Calculated properties

## Sr2PtSn6 (P-3m1)
r2SCAN results
colour CIELAB (L*): 83
colour CIELAB (a*): -1
colour CIELAB (b*): 0.00
colour CIELAB (C*): 1

## ZnAgScLa (F4̄3m, no. 216)
r2SCAN results
colour CIELAB (L*): 69
colour CIELAB (a*): 13
colour CIELAB (b*): -4
colour CIELAB (C*): 13